one carbon atom incorporated on the zirconium sublattice of ZrSi2 at 4.3 Å below the silicon-terminated (021) face, axes c < a < b, C relaxes off the site; BEEF-vdW on rescaled rev-vdW-DF2 geometries (remark: the same calculation in rev-vdW-DF2 missed its lab check on pure metals); C-on-Zr formation energy E_form (chemical potentials: gas-phase CH4 − 2 H2 for C, elemental solid for Zr): 6.09 eV; segregation energy E_seg with respect to the same type of site at a depth of 4.6 Å (negative if this site is favoured): -0.43 eV
H_i defect in amorphous In-Ga-Zn oxide, cation ratio In:Ga:Zn = 5:1:6, 162-atom sample no. 2, Fermi level at the conduction band minimum, against ½H2; r2SCAN (remark: a learned potential made the glass; not checked against measurements; the trap may ionise in a larger cell; includes a lasting rearrangement of the glass); defect formation energy at the lowest-energy site (q = -1, OH beside two trapped electrons): 0.02 eV
zincite (ZnO), oxygen self-interstitial (O_i), charge 0, C1 but nearly Cs symmetry, local vibrational mode: the 4th highest of 4, in a phonon gap; r2SCAN; proportion of the vibrational mode's kinetic energy localised on the oxygen of the defect: 0.28; fraction of the mode's kinetic energy on one O atom 1.47 Å from the defect O atom: 0.23; squared amplitude of the normalised mass-weighted eigenvector on a Zn atom 1.94 Å from the defect O, larger of 2 such values: 0.09; fractional contribution of a nearby zinc atom to the kinetic energy of the mode (greater of 2 such contributions): 0.09; kinetic energy fraction of the mode localized on the smaller contributor of the 2 Zn neighbors at 1.94 Å from the defect O: 0.09; modal KE fraction (nearby Zn, lower value of 2): 0.08
MoOI4 adsorbed on Si-terminated hexagonal MoSi2(10-11); rev-vdW-DF2 (remark: this method missed its lab check on binding energies); harmonic free energy of adsorption at 10 Pa and 200 °C: -2.47 eV; harmonic free energy of adsorption at 10 Pa and 300 °C: -2.17 eV; harmonic free energy of adsorption at 10 Pa and 400 °C: -1.87 eV
Zr + Pd system (two neutral atoms in free space), lowest electronic state found, classical scattering by the repulsive part of the potential, by centre-of-mass energy; scalar-relativistic PBE0 (remark: not checked against measurements); transport cross section at 100 eV: 4.57 Å²; transport cross section at 300 eV: 3.02 Å²; transport cross section at 1000 eV: 1.77 Å²; transport cross section at 3000 eV: 0.941 Å²
polar orthorhombic (Pca21) HfO2 with Al on 6.25% of the cation sites and Nb on 6.25% of the cation sites, stress-free, one quasi-random Hf28Al2Nb2O64 cell, single domain, axis 1 the long one and 3 along the polarization as counted from fluorite; r2SCAN+rVV10 (remark: not checked against measurements); piezoelectric coefficient d33: -1.9 pm/V; piezoelectric coefficient d31: -5.9 pm/V; piezoelectric coefficient d32: -1.8 pm/V; piezoelectric coefficient d15: -4.9 pm/V; piezoelectric coefficient d24: 7.5 pm/V; effective piezoelectric coefficient d33,f of a clamped film along c: -3.90 pm/V
body-centered cubic Nb; TASK (remark: not checked against measurements); Sharvin conductance per unit area through the (001) plane: 1.93 ×10¹⁵ S/m²; Sharvin conductance per unit area through the (110) plane: 1.87 ×10¹⁵ S/m²; Sharvin conductance per unit area through the (111) plane: 1.88 ×10¹⁵ S/m²; direction-averaged specific Sharvin conductance: 1.90 ×10¹⁵ S/m²
amorphous In-Zn oxide (In:Zn = 1:2), H atom (of a hydroxyl; nearest O at 0.966 and 2.45 Å; its O has Zn at 2.07 Å (which has 4 O), In at 2.16 Å (5 O), In at 2.20 Å (6 O)) at interstitial H (charge +1; as a hydroxyl; nearest metals Zn at 2.5 Å, Zn at 2.6 Å, In at 2.6 Å, In at 2.6 Å and Zn at 2.8 Å); LAK on r2SCAN geometries (remark: such values missed their lab check, which had only other elements; a learned potential made the glass); quadrupolar coupling C_Q(²H): 0.302 MHz; quadrupolar asymmetry parameter ηQ: 0.01
OH-terminated amorphous SiO2 (4.1 OH nm⁻²), reaction O-H* + MoCl5 → O-MoCl4* + HCl at a full inhibitor layer of (dimethylamino)trimethylsilane (bound by SiMe3(NMe2) + H* → SiC3H9* + C2H7N; 2.8 per nm²), less one molecule per cell,, 1.45 nm² cell, gas at 10 Pa; transition-state theory on HSE06-D3(BJ)//r2SCAN+rVV10 (remark: not checked against measurements; one patch of a glass that a learned potential made; the slab has a lower form; with estimated vibrations); common logarithm of the net per-site reaction rate in s⁻¹ at 250 °C, competition from other reactions ignored: -2.2; common logarithm of the net per-site reaction rate in s⁻¹ at 400 °C, competition from other reactions ignored: -1.9; common logarithm of the net per-site reaction rate in s⁻¹ at 550 °C, competition from other reactions ignored: -1.6
body-centered cubic W, substitutional chromium (Cr_W); PBEsol (remark: this method missed its lab check); formation energy relative to the unstrained crystal at -1.5% hydrostatic volume strain: -119 meV; formation energy relative to the unstrained crystal at +1.5% hydrostatic volume strain: 111 meV; change in defect formation energy at -2% biaxial strain in the (110) plane: -211 meV; change in defect formation energy at +2% biaxial strain in the (110) plane: 151 meV; change in defect formation energy at -1% strain under uniaxial stress along [100]: -37 meV; change in defect formation energy at +1% strain under uniaxial stress along [100]: 32 meV
boron-doped wurtzite AlN (20.8% of cation sites), stress-free, one quasi-random Al38B10N48 cell; LDA (remark: the same calculation in r2SCAN+rVV10 missed its lab check); electromechanical coupling factor kt²: 4.5 %
β-Si3N4, rhodium substitutional on silicon (Rh_Si), in its lowest form at each charge; HSE06 (remark: the supercell may bias an open shell's anisotropy; not checked against measurements); lowest eigenvalue of the elastic dipole tensor in charge state 0 (positive for lattice expansion): 1.0 eV; intermediate eigenvalue of the elastic dipole tensor in charge state 0 (positive for lattice expansion): 9.6 eV; elastic dipole tensor, max. principal value (q = 0, > 0 for expansion): 17.2 eV
amorphous mixed oxide of indium, gallium and zinc in the atomic proportions 1:1:4, H atom (neighbours Zn at 1.58 Å (which has 3 O), Zn at 1.70 Å (4 O); nearest O at 2.24 and 2.53 Å) at an O vacancy holding one H (charge -1; as H on metal; the missing O was bonded to 4 Zn; nearest metals Zn at 1.5 Å, Zn at 1.7 Å, In at 2.1 Å, Zn at 2.7 Å and Zn at 3.3 Å); r2SCAN (remark: such values missed their lab check, which had only other elements; a learned potential made the glass; it may ionize in a larger cell; metals trap two of the electrons, and in HSE06 such forms are almost never as stable as charge +1); quadrupolar coupling C_Q(²H): 0.068 MHz; quadrupolar asymmetry parameter ηQ: 0.53
hydroxylated monoclinic HfO2(-111), with 2.3 terminal OH and 2.3 bridging OH per nm², band of the skeletal bend at Hf bonded to F and six O (mixed with the W-O stretch of O bonded to three Hf and W; the highest in wavenumber of 4 such; one mode per cell) at the reacting site after the step O-H* + WF6 → O-WF5* + HF, 1.3 nm² cell; r2SCAN+rVV10 (remark: not checked against measurements; the product may have lower forms); IR intensity per cell with the field normal to the surface: 110 km/mol
elementary step SiH(CH3)2* + * → Si(CH3)2* + H* on Ir(111); r2SCAN+rVV10//rev-vdW-DF2 (remark: not checked against measurements); energy of reaction with all species adsorbed separately: -1.27 eV
parallel bilayer InSe sliding from the AbbA BccB to the AbbA CaaC configuration, sites lettered from the bottom, anions in capitals; optB86b-vdW (remark: not checked against measurements); lattice const. (fixed to the 1L value): 4.022 Å; change in the electrostatic potential jump, upper minus lower vacuum: 19.5 mV; switchable 2D polarisation (half the magnitude of the change in vertical dipole per unit area): 0.086 pC/m; 2D stiffness coefficient C11 of a single layer: 52.7 N/m; 2D stiffness coefficient C12 of a single layer: 14.4 N/m
gaseous Nb(vinyl)Cl4, name: tetrachloro(vinyl)niobium; B2GP-PLYP-D3(BJ)//ωB97X-D3(BJ) (remark: not checked against measurements); vertical ionization potential: 10.19 eV; ionization energy (adiabatic, cation rearranged): 8.56 eV; vertical electron affinity EA_v: 2.30 eV; EA (adiabatic): 2.71 eV; vertical detachment energy (VDE) of the anion: 2.92 eV
cluster of 2 Rh atoms on a WS2 monolayer, lowest form found, unreacted with the surface; HSE06+D3(BJ)//r2SCAN+rVV10 (remark: the same calculation in r2SCAN+rVV10 missed its lab check); Eb/n relative to isolated adatoms (positive = attractive): 0.25 eV; energy cost of splitting off one atom as an isolated adatom: 0.51 eV; average binding energy per atom of the supported cluster, free-atom reference (positive = bound): 2.72 eV
clean TiN(100), reaction [C2H6N]* + Ru(dmbd)(CO)3 → [C2H6N]Ru(dmbd)(CO)2* + CO (Ru(dmbd)(CO)3 = tricarbonyl(2,3-dimethylbutadiene)ruthenium) at a full inhibitor layer of bis(dimethylamino)dimethylsilane (bound by SiMe2(NMe2)2 → SiC4H12N* + C2H6N*; 1.1 per nm²), less one molecule per cell,, 1.78 nm² cell; r2SCAN+rVV10 (remark: not checked against measurements); energy of the adsorbed products relative to the separated reactants: 0.56 eV; E(separated products) − E(separated reactants): 0.85 eV
Ga2O3 in the amorphous phase, O atom (neighbours Ga at 1.90 Å (which has 4 O), Ga at 1.91 Å (4 O), Ga at 2.00 Å (5 O); 2.62 Å from the defect) at an O vacancy (charge +1; the missing O was bonded to 3 Ga; nearest metals Ga at 1.8 Å, Ga at 1.8 Å, Ga at 1.9 Å, Ga at 3.4 Å and Ga at 3.5 Å); HSE06 on r2SCAN geometries (remark: a learned potential made the glass; this form is never the stable one in HSE06); s-orbital spin population in the atom's PAW sphere: 0.008 electrons; p contribution to the atom's net spin in its projector augmented-wave (PAW) sphere: 0.062 electrons
gas-phase dissociative ionization e⁻ + SbH2(NEtMe) → SbH2 + NEtMe⁺ (rearranged) + 2 e⁻; CCSD(T)//ωB97X-D3(BJ) (remark: not checked against measurements); thermochemical onset at 0 K: 7.27 eV
amorphous InGaZnO4 of low density (4.75 g/cm³), Ga atom (bonded to 4 O; 3.14 Å from the defect) at interstitial H (charge -1; as H on metal; nearest metals In at 1.8 Å, Ga at 2.7 Å, Zn at 2.8 Å, Ga at 3.1 Å and In at 3.3 Å); LAK on r2SCAN geometries (remark: such values missed their lab check; a learned potential made the glass; usually not the lowest form at this charge); gallium-71 quadrupolar coupling C_Q: -10.7 MHz
rutile GeO2 (P42/mnm), S on O's site, neutral, 1e20 defects/cm³; PBEsol (partly with r2SCAN force constants) + T-matrix and Boltzmann transport (remark: the same calculation in r2SCAN missed its lab check); phonon thermal conductivity normal to the c-axis at room temperature: 29.5 W/(m·K); c-axis lattice thermal conductivity κL at room temperature: 49.4 W/(m·K)
hcp Ru; PBEsol + Boltzmann transport with electron-phonon scattering; electrical resistivity due to phonon scattering at 295 K, current along a: 6.51 μΩ-cm; ρc(295 K), phonon-limited: 5.02 μΩ-cm; phonon-limited ρ (295 K, from direction-averaged σ): 5.92 μΩ-cm; carrier mean free path of the electrons at 295 K, as the ρλ product over the electron-phonon resistivity: 7.75 nm
gaseous GaMe2(nBu), name: butyldimethylgallium; ωB97M-V//ωB97X-D3(BJ); C 2p AO contribution to the ionized MO (vertical ionization): 71 %; H 1s AO contribution to the ionized MO (vertical ionization): 12 %; Ga 4p AO contribution to the ionized MO (vertical ionization): 10 %; r.m.s. radius of the orbital that loses an electron on vertical ionisation: 2.0 Å
Si-Si bond cleavage in SiH2F-SiH3 (a cluster model of silicon) by OH⁻ in aqueous solution, 3 further explicit waters, etchant at 1 mol/L, associative path; ωB97M-V/SMD//B3LYP-D4 (remark: this method missed its lab check; no saddle was found, so a constrained structure stands in for it); TS1 electronic energy relative to infinitely separated reactants (Si-O bond forming, H transferring): -20.9 kJ mol⁻¹
amorphous gallium zinc oxide with an atomic Ga:Zn ratio of 2:1, Zn atom (bonded to 4 O; 3.08 Å from the defect) at an O vacancy holding one H (charge -1; as H on metal; the missing O was bonded to 2 Ga and 1 Zn; nearest metals Ga at 1.4 Å, Zn at 1.5 Å, Ga at 2.1 Å, Zn at 3.1 Å and Ga at 3.3 Å); HSE06 on r2SCAN geometries (remark: such values missed their lab check; a learned potential made the glass; metals trap two of the electrons, and in HSE06 such forms are almost never as stable as charge +1); C_Q (e²qQ/h) of ⁶⁷Zn: -31.6 MHz
aqueous-phase Si–Br scission of SiH3-Br by the HF2⁻ ion, 3 further explicit waters, etchant at 1 mol/L, associative path; PBE0-D3(BJ)/SMD//B3LYP-D4 (remark: this method missed its lab check; no saddle was found, so a constrained structure stands in for it); Gibbs energy at 25 °C of the second transition state, where the silicon–bromine bond breaks, referenced to infinitely separated reactants: -5.9 kJ mol⁻¹
SiH3(NMe2) adsorbed on Si(100)-(2×1), with one F on each dimer atom, coverage 0.85 per nm², intact; r2SCAN+rVV10 (remark: at best metastable, as a reacted form is lower in r2SCAN+rVV10); net QTAIM charge of the adsorbate: 0.10 e; ΔE_vac on adsorption: -0.54 eV
the gas-phase reaction Si(NMe2)3(OMe) → Si(NMe2)3 + OMe; a collision-limit estimate on ωB97M-V//PBE0-D3(BJ) (remark: not checked against measurements); log10 of the upper limit to the high-pressure-limit rate constant (s⁻¹) at 200 °C: -36.4; log10 of the upper limit to the high-pressure-limit rate constant (s⁻¹) at 300 °C: -26.6; log10 of the upper limit to the high-pressure-limit rate constant (s⁻¹) at 400 °C: -19.7
Co(0001) (clean surface), reaction H2 → H* + H*, 0.84 nm² cell, gas at 10 Pa; transition-state theory on rev-vdW-DF2//r2SCAN+rVV10 (remark: r2SCAN+rVV10 missed its lab check on barriers; assumes that the H is carried off); common logarithm of the net per-site reaction rate in s⁻¹ at 150 °C, competition from other reactions ignored: 5.2; common logarithm of the net per-site reaction rate in s⁻¹ at 250 °C, competition from other reactions ignored: 5.2; common logarithm of the net per-site reaction rate in s⁻¹ at 350 °C, competition from other reactions ignored: 5.1; common logarithm of the net per-site reaction rate in s⁻¹ at 450 °C, competition from other reactions ignored: 5.0
amorphous indium zinc oxide with an atomic In:Zn ratio of 1:3, Zn atom (bonded to 4 O at 1.89 to 2.06 Å), defect-free, quenched sample 1; HSE06 on r2SCAN geometries (remark: such values missed their lab check; a learned potential made the glass); C_Q (e²qQ/h) of ⁶⁷Zn: 34.6 MHz